First-principles data

Calculations on the gas-phase dissociative ionization e⁻ + YCp2(SiH3) → YCp(SiH3)⁺ + Cp + 2 e⁻ with PBE0-D3(BJ)//ωB97X-D3(BJ) (remark: not checked against measurements) yield a thermochemical threshold energy at 0 K of 10.10 eV.
Calculations on the gas-phase dissociative ionization e⁻ + TeCl(NiPr2) → Te(NiPr2) + Cl⁺ + 2 e⁻ with ωB97M-V//ωB97X-D3(BJ) (remark: not checked against measurements) yield a thermochemical threshold energy at 0 K of 15.73 eV.